Computed values

(001) B19′ NiTi surface, 4.6 Å thick film by EAM (force field) -> E$_{surf}$ 1.7 J/m2